First-principles data

Calculations on the Mn5FeCo4(110) surface [P4/mmm] (5.9 Å thick layer) with DFT (PBEsol) (remark: doubtful) yield an E_surf of 2.79 J/m². Calculations on Zn on the Cu site (Zn_{Cu}) in Hf4Ir3Cu [Pmm2] (on 1 of 4 sublattice sites) with DFT (PBEsol) yield a mean density of states in a window of roughly ±0.4 eV centred on EF of 0.617 states/eV per atom.